monoclinic SnSi2O6 (#5), neutral Sn-site vacancy, cell size N_atoms = 36 by PW91 => net spin moment of the cell 4 μB, largest spin moment on one atom 0.483 μB
orthorhombic Li2CdGeO4 (#20), neutral Cd-site vacancy, cell size N_atoms = 32 by RPBE+D3 => net spin moment of the cell 2 μB, largest spin moment on one atom 0.275 μB
trigonal In3GaAl2N6 (#156), Si dopant on a N site (next to 3 Al and 1 In), sublattice concentration 1/18 by PW91 => net spin moment of the cell 1 μB, largest spin moment on one atom 0.192 μB
trigonal ordered SnS1.5Se0.5 (#156), As dopant on a S site (site 3 of 3), sublattice concentration 1/12 by r2SCAN+rVV10 (remark: doubtful) => net spin moment of the cell 0.111 μB, largest spin moment on one atom 0.031 μB
monoclinic InAlO3 (#12), neutral In-site vacancy, cell size N_atoms = 30 by PBEsol => net spin moment of the cell 2.999 μB, largest spin moment on one atom 0.534 μB
Hf4TiS10 (P-1), neutral H interstitial, 30-atom cell by LDA (remark: doubtful) => net spin moment of the cell 0.002 μB, largest spin moment on one atom 0.000 μB
monoclinic InGa3Al2N6 (#6), neutral N-site vacancy (site 4 of 6), cell size N_atoms = 24 by HSE06 (remark: doubtful) => net spin moment of the cell 0.249 μB, largest spin moment on one atom 0.047 μB
orthorhombic MgZnSiO4 (#74), neutral Mg-site vacancy, cell size N_atoms = 28 by PBE+D3 (remark: doubtful: the moment doesn't fit the electron count, so bands are partly filled on this k-mesh) => net spin moment of the cell 1.47 μB, largest spin moment on one atom 0.163 μB